Relaxed structures from a DFT study of these cases:
- an O vacancy with added H near the interface of SiO2 on Si(001)
- an O vacancy near the interface of SiO2 on Si(001)

They can include metastable forms and reference structures, such as a clean host or a free molecule. Learned potentials proposed many of the starting structures, and made any amorphous part.

A periodic cell (H6O85Si166, charge +1, net moment 1 μB), relaxed in r2SCAN:
257
Lattice="12.1738 0 0 0 12.1738 0 -0.3008 0.1299 29.8115" pbc="T T T"
O 5.999 6.127 0.116
Si 9.302 11.214 0.074
O 3.794 1.399 0.21
Si 2.484 8.928 0.347
O 10.393 10.09 0.44
Si 2.269 0.912 0.649
Si 11.739 7.683 0.588
Si 7.076 10.562 0.64
Si 5.279 1.921 0.696
Si 11.895 3.886 0.712
Si 4.52 5.604 0.676
Si 9.53 3.271 0.815
Si 7.457 6.675 0.757
O 9.83 0.34 0.855
Si 2.349 10.948 1.675
Si 3.522 7.368 1.836
Si 6.104 0.09 1.932
Si 12.106 5.867 1.937
Si 10.911 9.429 1.89
Si 1.116 2.453 1.983
Si 8.425 4.955 2.016
Si 7.189 8.629 1.99
Si 9.654 1.383 2.132
Si 4.833 3.75 2.056
Si 0.52 10.399 3.142
Si 1.752 6.649 3.241
Si 4.176 11.556 3.159
Si 2.934 3.155 3.321
Si 5.313 8.029 3.275
Si 9.063 9.108 3.335
Si 7.829 0.686 3.407
Si 11.554 1.77 3.418
Si 6.653 4.294 3.405
Si 10.262 5.546 3.362
Si 1.124 8.547 4.542
Si 3.552 1.229 4.565
Si 10.883 3.672 4.676
Si 2.374 4.935 4.721
Si 5.999 6.187 4.65
Si 9.663 7.337 4.746
Si 4.755 9.82 4.664
Si 8.457 10.973 4.672
Si -0.041 12.108 4.7
Si 7.223 2.482 4.772
Si 1.78 0.616 6.013
Si 5.35 1.84 6.016
Si 0.529 4.306 6.039
Si 4.207 5.542 6.048
Si 11.526 7.971 6.021
Si 2.925 9.163 5.988
Si 6.61 10.381 6.025
Si 10.277 11.565 6.047
Si 9.074 3.082 6.073
Si 7.813 6.744 6.061
Si 6.001 0.037 7.386
Si 9.683 1.241 7.396
Si 1.154 2.462 7.368
Si 4.789 3.684 7.378
Si 8.441 4.911 7.414
Si -0.062 6.136 7.39
Si 3.578 7.366 7.389
Si 7.22 8.569 7.414
Si 10.886 9.761 7.42
Si 2.358 10.978 7.384
Si 7.838 0.654 8.741
Si 11.505 1.869 8.747
Si 2.969 3.085 8.741
Si 4.178 11.59 8.748
Si 6.611 4.284 8.76
Si 10.282 5.527 8.753
Si 1.76 6.733 8.753
Si 5.403 7.952 8.775
Si 9.054 9.156 8.781
Si 0.533 10.402 8.766
Si -0.066 0.067 10.127
Si 3.571 1.258 10.106
Si 7.247 2.474 10.125
Si 10.909 3.702 10.117
Si 2.385 4.907 10.119
Si 6.003 6.105 10.142
Si 9.651 7.313 10.14
Si 1.128 8.556 10.105
Si 4.802 9.787 10.122
Si 8.452 11.014 10.11
Si 2.961 9.161 11.444
Si 1.75 0.679 11.498
Si 5.405 1.857 11.457
Si 9.077 3.114 11.483
Si 0.579 4.286 11.483
Si 4.185 5.507 11.527
Si 7.833 6.688 11.52
Si 11.484 7.93 11.475
Si 6.629 10.417 11.473
Si 10.271 11.645 11.472
Si 6.025 0.072 12.848
Si -0.031 6.101 12.831
Si 3.545 7.37 12.847
Si 7.212 8.565 12.793
Si 10.844 9.782 12.778
Si 2.349 10.981 12.781
Si 9.695 1.313 12.851
Si 1.186 2.5 12.916
Si 4.821 3.648 12.858
Si 8.468 4.877 12.938
Si 9.008 9.217 14.141
Si 0.513 10.339 14.1
Si 4.165 11.575 14.141
Si 7.853 0.768 14.208
Si 10.37 5.508 14.238
Si 1.747 6.726 14.244
Si 5.388 8.001 14.158
Si 11.5 1.922 14.261
Si 3.059 3.032 14.298
Si 6.598 4.229 14.29
Si -0.076 12.162 15.44
Si 5.984 6.175 15.467
Si 9.752 7.424 15.458
Si 8.387 11.076 15.48
Si 3.623 1.13 15.642
Si 2.509 4.93 15.591
Si 1.063 8.562 15.572
Si 4.792 9.797 15.557
Si 10.915 3.714 15.732
Si 7.189 2.428 15.805
Si 7.941 6.625 16.615
Si 10.308 11.452 16.749
Si 1.825 0.101 16.794
Si 2.852 9.358 16.824
Si 6.437 10.957 16.8
Si 0.709 4.355 16.933
Si 11.277 8.489 16.925
Si 5.572 1.087 17.027
Si 8.873 3.615 17.036
Si 4.32 5.583 17
O 8.299 5.139 17.206
O 10.758 9.98 17.321
O 2.363 10.828 17.351
H 4.805 4.37 17.73
O 0.386 5.765 17.692
O 7.795 7.686 17.85
H 10.068 0.176 17.917
O 1.358 0.775 18.207
O 1.174 3.382 18.171
O 3.071 8.433 18.187
O 6.806 10.192 18.233
O 11.401 7.885 18.454
Si 4.124 7.282 18.65
O 9.083 3.268 18.657
Si 6.977 8.684 18.787
Si 11.723 6.385 18.908
Si 1.678 2.117 19.009
O 5.515 8.048 19.047
O 10.353 5.57 19.149
Si 4.713 1.416 19.254
O 3.268 2.204 19.338
Si 9.632 4.29 19.793
O 4.476 12.085 19.894
O 3.67 6.642 20.111
O 7.849 8.782 20.16
O 5.699 2.221 20.3
O 0.436 6.354 20.26
O 0.791 2.007 20.37
H 2.172 11.143 20.494
O 10.74 3.484 20.646
O 8.536 4.865 20.852
O 6.04 5.708 20.868
O 8.609 11.231 20.917
Si 3.501 11.441 21.024
O 10.592 0.887 21.093
Si 11.565 2.2 21.103
O 8.061 1.61 21.328
Si 4.628 6.332 21.375
Si 8.082 9.772 21.392
H 2.131 8.185 21.476
Si 9.117 0.427 21.577
O 4.111 10.065 21.649
Si 6.571 2.158 21.653
Si 7.229 5.082 21.75
Si 0.407 6.81 21.791
O 11.184 7.597 22.057
O 1.69 7.714 22.189
O 5.014 7.694 22.161
O 6.679 9.866 22.19
O 3.381 0.305 22.266
O 6.747 3.638 22.316
O 3.952 5.257 22.388
O 9.187 9.228 22.44
Si 5.215 9.252 22.474
O -0.203 2.519 22.654
O 5.874 1.18 22.761
O 0.38 5.511 22.767
O 7.463 6.154 23.008
O 3.787 2.675 23.142
O 9.177 0.152 23.211
Si 4.319 1.159 23.249
Si 10.324 8.364 23.155
Si 3.752 4.208 23.596
Si 11.3 2.742 24.061
O 9.539 7.307 24.148
O 11.308 9.243 24.11
O 5.076 9.381 24.111
O 9.67 2.613 24.199
O 2.293 4.443 24.249
Si 0.851 5.127 24.252
Si 8.095 6.678 24.382
Si 9.575 0.996 24.49
O 11.316 1.032 24.63
O 4.222 0.503 24.738
O -0.205 3.968 24.823
O 4.864 4.387 24.778
O 4.929 6.903 25.01
O 1.642 12.177 25.002
O 0.825 6.454 25.157
O 7.229 8.164 25.295
Si 5.445 8.382 25.301
O 8.093 5.511 25.453
Si 0.214 0.255 25.688
Si 11.212 9.498 25.712
O 8.971 0.46 25.835
Si 3.079 12.281 25.809
Si 4.805 5.543 25.906
O 9.626 9.408 25.995
O 11.692 11.026 26.056
O 2.394 8.317 26.361
Si 1.089 7.346 26.489
Si 8.139 9.155 26.491
O -0.172 8.387 26.573
O 7.417 10.606 26.552
O 3.275 10.867 26.565
O 0.345 1.487 26.712
O 3.417 5.436 26.671
O 4.92 8.893 26.735
O 2.932 1.312 26.885
Si 7.54 5.06 26.931
O 6.016 5.615 26.967
O 7.39 3.467 27.083
Si 8.158 11.981 27.102
Si 3.376 9.355 27.151
Si 1.635 1.962 27.636
O 7.178 0.945 27.656
O 1.817 3.577 27.704
O 1.249 6.26 27.698
O 8.121 8.297 27.819
Si 2.402 5.098 27.887
O 8.561 5.731 27.979
Si 7.226 2.434 28.345
O 9.189 11.555 28.251
O 3.039 9.28 28.723
Si 8.706 7.13 28.859
O 1.248 1.194 28.985
H -0.165 4.236 29.112
O 5.839 2.545 29.167
O 10.266 7.45 29.23
H 6.016 10.454 29.185
O 8.511 2.755 29.252
O 3.217 5.263 29.25
O 0.675 8.464 29.736

A periodic cell (H6O85Si166, charge +1, net moment 1 μB), relaxed in r2SCAN:
257
Lattice="12.1738 0 0 0 12.1738 0 -0.3008 0.1299 29.8115" pbc="T T T"
O 5.968 6.098 0.115
Si 9.296 11.191 0.074
O 3.78 1.373 0.187
Si 2.499 8.923 0.368
O 10.379 10.066 0.471
Si 2.238 0.897 0.551
Si 4.484 5.556 0.649
Si 11.748 7.674 0.602
Si 7.067 10.536 0.636
Si 5.272 1.888 0.654
Si 11.883 3.886 0.696
Si 7.435 6.647 0.734
Si 9.521 3.254 0.817
O 9.811 0.309 0.884
Si 2.325 10.953 1.663
Si 3.509 7.331 1.834
Si 6.085 0.068 1.916
Si 1.096 2.425 1.936
Si 12.089 5.852 1.949
Si 10.903 9.413 1.909
Si 4.822 3.712 2.036
Si 8.402 4.938 2.009
Si 7.174 8.599 1.983
Si 9.636 1.364 2.14
Si 0.509 10.399 3.148
Si 4.155 11.549 3.148
Si 2.911 3.133 3.294
Si 1.741 6.63 3.251
Si 5.297 8.004 3.271
Si 9.042 9.086 3.339
Si 7.799 0.674 3.404
Si 11.546 1.758 3.406
Si 6.63 4.27 3.395
Si 10.235 5.538 3.361
Si 1.105 8.538 4.541
Si 3.527 1.217 4.556
Si 5.978 6.163 4.645
Si 4.729 9.806 4.647
Si 10.859 3.66 4.669
Si 2.355 4.908 4.711
Si 8.432 10.961 4.667
Si 12.11 12.104 4.702
Si 7.197 2.468 4.771
Si 9.638 7.323 4.754
Si 1.756 0.612 6.011
Si 5.319 1.834 6.012
Si 0.503 4.298 6.031
Si 4.182 5.527 6.042
Si 11.502 7.965 6.02
Si 2.903 9.157 5.982
Si 6.581 10.373 6.016
Si 10.249 11.561 6.044
Si 9.049 3.073 6.069
Si 7.785 6.732 6.061
Si 9.655 1.236 7.398
Si 1.124 2.458 7.368
Si 4.762 3.676 7.384
Si 8.414 4.902 7.415
Si 12.085 6.129 7.388
Si 3.549 7.357 7.386
Si 7.189 8.562 7.413
Si 10.858 9.758 7.418
Si 2.33 10.972 7.386
Si 5.968 12.203 7.384
Si 7.805 0.653 8.739
Si 11.475 1.871 8.749
Si 2.937 3.087 8.744
Si 6.582 4.282 8.765
Si 10.253 5.53 8.754
Si 1.732 6.732 8.755
Si 5.37 7.952 8.776
Si 9.023 9.156 8.78
Si 0.503 10.403 8.768
Si 4.147 11.587 8.753
Si -0.097 0.07 10.127
Si 3.537 1.261 10.106
Si 7.214 2.474 10.128
Si 10.878 3.705 10.119
Si 2.354 4.909 10.124
Si 5.97 6.106 10.143
Si 9.62 7.317 10.144
Si 1.097 8.558 10.105
Si 4.766 9.785 10.126
Si 8.416 11.015 10.11
Si 1.716 0.687 11.502
Si 5.368 1.867 11.461
Si 9.043 3.122 11.485
Si 0.546 4.296 11.489
Si 4.15 5.515 11.535
Si 7.798 6.699 11.522
Si 11.453 7.94 11.482
Si 2.923 9.164 11.451
Si 6.59 10.426 11.476
Si 10.237 11.651 11.471
Si 9.659 1.32 12.85
Si -0.062 6.112 12.842
Si 7.17 8.577 12.798
Si 10.815 9.796 12.785
Si 2.312 10.99 12.786
Si 5.98 0.083 12.854
Si 1.153 2.511 12.923
Si 4.784 3.659 12.872
Si 8.43 4.887 12.94
Si 3.505 7.376 12.863
Si 8.969 9.238 14.134
Si 0.483 10.357 14.114
Si 7.81 0.791 14.202
Si 10.331 5.519 14.236
Si 5.345 8.022 14.169
Si 4.119 11.592 14.154
Si 11.461 1.934 14.258
Si 3.022 3.046 14.314
Si 6.561 4.254 14.299
Si 1.713 6.73 14.27
Si 9.714 7.446 15.445
Si 5.946 6.204 15.483
Si 8.342 11.1 15.47
Si -0.107 12.185 15.452
Si 2.474 4.931 15.629
Si 1.036 8.581 15.587
Si 4.751 9.821 15.571
Si 3.577 1.143 15.66
Si 10.873 3.721 15.728
Si 7.146 2.45 15.805
Si 7.909 6.668 16.627
Si 10.259 11.484 16.742
Si 1.775 0.134 16.843
Si 6.4 10.989 16.806
Si 11.232 8.514 16.911
Si 2.819 9.38 16.857
Si 5.527 1.124 17.037
Si 8.831 3.639 17.035
Si 0.653 4.352 16.959
Si 4.294 5.605 17.028
O 8.258 5.166 17.167
O 10.706 10.005 17.289
O 2.314 10.849 17.37
O 0.301 5.797 17.625
H 4.794 4.383 17.73
H 10.013 0.207 17.906
O 7.792 7.729 17.861
O 1.296 0.811 18.247
O 1.063 3.404 18.228
O 3.066 8.451 18.209
O 6.788 10.228 18.226
O 11.345 7.915 18.431
O 9.034 3.305 18.643
Si 4.131 7.31 18.686
Si 6.984 8.734 18.813
Si 11.671 6.41 18.876
Si 1.606 2.148 19.079
O 10.296 5.609 19.118
O 5.522 8.081 19.051
Si 4.655 1.475 19.262
O 3.212 2.26 19.31
Si 9.621 4.308 19.785
O 4.435 12.134 19.858
O 0.436 6.382 20.177
O 3.692 6.682 20.153
O 7.857 8.866 20.171
O 5.628 2.3 20.287
O 0.788 2.03 20.476
O 10.783 3.513 20.546
H 2.278 10.968 20.549
O 8.54 4.869 20.862
O 6.065 5.741 20.887
O 8.56 11.294 21.009
Si 3.573 11.423 21.047
O 10.558 0.934 21.072
H 2.307 8.123 21.118
O 8.023 1.672 21.166
Si 11.529 2.242 21.182
Si 4.657 6.348 21.423
Si 8.18 9.788 21.449
Si 9.079 0.528 21.603
Si 6.556 2.178 21.608
Si 0.554 6.909 21.687
O 4.387 10.161 21.664
Si 7.241 5.084 21.773
O 1.679 8.058 21.844
O 11.298 7.497 22.162
O 5.015 7.709 22.212
O 3.382 0.309 22.255
O 6.736 3.641 22.313
O 9.421 9.266 22.335
O 3.985 5.261 22.419
O 6.87 9.693 22.396
O 0.854 5.618 22.609
Si 5.331 9.243 22.564
O 5.891 1.146 22.683
O 11.751 2.621 22.744
O 7.468 6.141 23.041
O 3.861 2.665 23.134
O 9.055 0.457 23.222
Si 4.355 1.137 23.235
Si 10.435 8.364 23.178
Si 3.815 4.185 23.619
Si 10.877 3.548 23.775
O 9.537 7.362 24.128
Si 1.035 5.259 24.165
O 11.389 9.205 24.184
O 5.103 9.37 24.189
O 2.375 4.388 24.318
Si 8.134 6.679 24.394
O 11.325 0.312 24.453
Si 9.833 0.928 24.547
O 4.284 0.471 24.718
O 9.954 2.545 24.677
O -0.239 4.391 24.69
O 4.963 4.375 24.77
O 1.156 6.62 25.016
O 1.739 11.983 24.986
O 4.933 6.891 25.059
O 7.263 8.127 25.331
Si 5.481 8.357 25.368
O 8.193 5.505 25.465
Si 0.252 12.21 25.587
O 9.063 0.355 25.833
Si 11.296 9.409 25.799
Si 3.136 12.228 25.786
Si 4.875 5.505 25.919
O 9.692 9.372 26.058
O -0.221 10.805 26.288
O 0.345 1.359 26.544
Si 1.182 7.33 26.464
O 2.423 8.381 26.471
Si 8.192 9.13 26.507
O -0.189 8.187 26.602
O 7.454 10.565 26.576
O 3.44 10.887 26.646
O 3.521 5.321 26.721
O 2.937 1.292 26.821
O 4.979 8.844 26.819
Si 7.616 5.032 26.922
O 6.104 5.612 26.961
O 7.433 3.445 27.084
Si 8.226 11.953 27.067
Si 3.454 9.378 27.224
Si 1.577 1.889 27.492
O 7.234 0.91 27.647
O 1.772 3.507 27.644
O 1.299 6.176 27.614
Si 2.413 4.996 27.846
O 8.141 8.264 27.839
O 8.616 5.688 28.007
Si 7.255 2.394 28.32
O 9.202 11.52 28.277
O 3.108 9.305 28.804
O 1.225 1.164 28.895
Si 8.718 7.099 28.86
O 5.86 2.501 29.149
H -0.178 4.259 29.102
H 5.999 10.421 29.192
O 8.514 2.731 29.27
O 3.161 5.173 29.264
O 10.263 7.432 29.279
O 0.691 8.447 29.768

A periodic cell (H6O85Si166, charge +2), relaxed in r2SCAN:
257
Lattice="12.1738 0 0 0 12.1738 0 -0.3008 0.1299 29.8115" pbc="T T T"
O 6.002 6.128 0.126
Si 9.309 11.215 0.071
O 3.804 1.396 0.227
Si 2.494 8.928 0.343
O 10.404 10.098 0.45
Si 2.275 0.911 0.643
Si 11.741 7.685 0.593
Si 7.083 10.558 0.639
Si 5.291 1.919 0.7
Si 11.905 3.889 0.711
Si 4.521 5.601 0.672
Si 9.539 3.273 0.826
Si 7.463 6.679 0.753
O 9.824 0.343 0.859
Si 2.357 10.947 1.676
Si 3.526 7.365 1.837
Si 6.112 0.085 1.931
Si 12.105 5.867 1.943
Si 10.915 9.433 1.895
Si 1.117 2.45 1.983
Si 8.427 4.959 2.015
Si 7.196 8.627 1.995
Si 9.656 1.377 2.14
Si 4.838 3.748 2.058
Si 0.528 10.399 3.148
Si 1.76 6.644 3.247
Si 4.184 11.553 3.16
Si 2.937 3.157 3.322
Si 5.317 8.027 3.278
Si 9.068 9.106 3.341
Si 7.83 0.683 3.412
Si 11.559 1.764 3.422
Si 6.657 4.291 3.405
Si 10.262 5.548 3.367
Si 1.126 8.544 4.545
Si 3.553 1.226 4.563
Si 6.002 6.182 4.65
Si 10.879 3.669 4.678
Si 2.376 4.932 4.723
Si 4.756 9.818 4.663
Si 8.461 10.971 4.677
Si -0.04 12.105 4.704
Si 7.224 2.481 4.772
Si 9.665 7.336 4.752
Si 1.782 0.614 6.013
Si 5.349 1.84 6.013
Si 0.527 4.303 6.036
Si 4.209 5.54 6.048
Si 11.527 7.968 6.024
Si 2.926 9.162 5.986
Si 6.612 10.38 6.025
Si 9.073 3.079 6.075
Si 7.812 6.743 6.061
Si 10.278 11.563 6.05
Si 5.997 0.036 7.386
Si 9.683 1.239 7.399
Si 1.151 2.46 7.368
Si 4.788 3.681 7.382
Si 8.438 4.909 7.415
Si -0.065 6.131 7.392
Si 3.576 7.363 7.392
Si 7.219 8.567 7.417
Si 10.886 9.759 7.422
Si 2.356 10.975 7.389
Si 7.836 0.653 8.74
Si 11.504 1.867 8.748
Si 2.967 3.083 8.742
Si 6.61 4.282 8.763
Si 10.279 5.526 8.754
Si 1.759 6.729 8.756
Si 5.401 7.952 8.778
Si 9.053 9.154 8.782
Si 0.531 10.4 8.769
Si 4.178 11.586 8.751
Si -0.07 0.065 10.127
Si 3.567 1.255 10.104
Si 7.245 2.472 10.125
Si 10.906 3.699 10.116
Si 2.383 4.903 10.121
Si 6 6.103 10.141
Si 9.648 7.311 10.141
Si 1.126 8.553 10.104
Si 4.799 9.784 10.124
Si 8.448 11.013 10.109
Si 2.957 9.158 11.443
Si 1.746 0.677 11.498
Si 5.402 1.855 11.455
Si 9.074 3.112 11.484
Si 0.575 4.285 11.483
Si 4.182 5.505 11.528
Si 7.83 6.687 11.52
Si 11.481 7.929 11.476
Si 6.627 10.416 11.474
Si 10.267 11.644 11.472
Si 6.019 0.07 12.849
Si -0.035 6.099 12.831
Si 3.54 7.369 12.848
Si 7.208 8.564 12.794
Si 10.84 9.782 12.777
Si 2.344 10.979 12.781
Si 9.69 1.312 12.852
Si 1.182 2.498 12.917
Si 4.817 3.645 12.861
Si 8.463 4.874 12.938
Si 9.005 9.216 14.138
Si 0.509 10.338 14.099
Si 4.16 11.572 14.141
Si 7.847 0.768 14.206
Si 10.365 5.506 14.234
Si 1.743 6.724 14.243
Si 5.384 7.999 14.156
Si 11.495 1.923 14.26
Si 3.054 3.032 14.298
Si 6.595 4.227 14.291
Si -0.079 12.162 15.437
Si 5.978 6.174 15.466
Si 9.749 7.422 15.454
Si 8.382 11.076 15.476
Si 3.62 1.127 15.639
Si 2.506 4.929 15.592
Si 1.059 8.56 15.571
Si 4.788 9.795 15.555
Si 10.911 3.714 15.732
Si 7.183 2.426 15.806
Si 7.936 6.627 16.612
Si 10.303 11.452 16.747
Si 1.821 0.101 16.793
Si 2.848 9.353 16.824
Si 6.433 10.955 16.799
Si 0.705 4.356 16.937
Si 11.272 8.484 16.925
Si 5.565 1.086 17.029
Si 8.868 3.614 17.038
Si 4.316 5.582 17
O 8.294 5.138 17.191
O 10.751 9.977 17.308
O 2.359 10.825 17.339
H 4.799 4.358 17.713
O 0.383 5.769 17.687
O 7.793 7.692 17.841
H 10.063 0.178 17.912
O 1.357 0.775 18.204
O 1.168 3.378 18.166
O 3.068 8.427 18.181
O 6.803 10.192 18.229
O 11.396 7.884 18.452
O 9.076 3.27 18.655
Si 4.123 7.279 18.653
Si 6.976 8.685 18.787
Si 11.721 6.384 18.909
Si 1.677 2.116 19.011
O 5.514 8.047 19.038
O 10.351 5.566 19.141
Si 4.71 1.414 19.26
O 3.268 2.207 19.329
Si 9.631 4.288 19.794
O 4.468 12.082 19.891
O 3.674 6.637 20.109
O 7.85 8.783 20.156
O 5.7 2.217 20.299
O 0.437 6.354 20.258
O 0.793 2.003 20.369
H 2.168 11.141 20.5
O 10.744 3.481 20.635
O 8.539 4.865 20.852
O 6.043 5.709 20.868
O 8.611 11.229 20.917
Si 3.498 11.438 21.028
O 10.593 0.885 21.093
Si 11.565 2.197 21.103
O 8.062 1.609 21.325
Si 4.629 6.329 21.378
Si 8.084 9.771 21.392
H 2.118 8.221 21.503
Si 9.118 0.425 21.578
O 4.11 10.062 21.649
Si 6.574 2.156 21.653
Si 7.23 5.08 21.75
Si 0.412 6.807 21.791
O 11.188 7.594 22.054
O 1.696 7.706 22.195
O 5.013 7.692 22.162
O 6.679 9.863 22.188
O 3.384 0.304 22.267
O 6.746 3.636 22.313
O 3.956 5.253 22.389
O 9.188 9.222 22.437
Si 5.216 9.25 22.475
O -0.203 2.523 22.651
O 5.877 1.177 22.759
O 0.387 5.507 22.764
O 7.466 6.15 23.01
O 3.79 2.673 23.146
O 9.176 0.153 23.212
Si 10.328 8.362 23.151
Si 4.323 1.158 23.251
Si 3.756 4.205 23.599
Si 11.301 2.744 24.059
O 9.544 7.306 24.148
O 11.312 9.242 24.107
O 5.078 9.38 24.112
O 9.672 2.615 24.199
O 2.299 4.444 24.256
Si 0.856 5.125 24.25
Si 8.103 6.674 24.38
Si 9.577 0.998 24.489
O 11.319 1.034 24.628
O 4.228 0.501 24.74
O -0.201 3.967 24.824
O 4.87 4.385 24.781
O 4.939 6.901 25.015
O 1.646 12.179 25.002
O 0.828 6.452 25.157
O 7.234 8.166 25.3
Si 5.45 8.382 25.302
O 8.102 5.512 25.458
Si 0.217 0.255 25.684
Si 11.217 9.497 25.707
O 8.976 0.464 25.838
Si 3.083 12.282 25.808
Si 4.814 5.54 25.908
O 9.63 9.408 25.995
O 11.696 11.026 26.053
O 2.398 8.317 26.362
Si 1.092 7.347 26.485
Si 8.143 9.156 26.487
O -0.169 8.388 26.573
O 7.424 10.609 26.559
O 3.276 10.87 26.572
O 0.346 1.484 26.714
O 3.427 5.437 26.679
O 4.924 8.895 26.737
O 2.936 1.314 26.886
Si 7.55 5.06 26.932
O 6.024 5.606 26.973
O 7.409 3.466 27.093
Si 3.38 9.356 27.148
Si 8.168 11.982 27.102
Si 1.636 1.964 27.629
O 7.195 0.944 27.675
O 1.816 3.579 27.707
O 1.254 6.263 27.7
O 8.13 8.303 27.822
Si 2.405 5.099 27.885
O 8.567 5.733 27.985
O 9.201 11.553 28.253
Si 7.243 2.436 28.352
O 3.044 9.278 28.724
Si 8.71 7.135 28.854
O 1.255 1.2 28.986
H -0.159 4.243 29.112
O 5.858 2.549 29.181
O 10.267 7.452 29.244
H 6.015 10.441 29.193
O 8.527 2.761 29.265
O 3.213 5.259 29.257
O 0.68 8.467 29.757
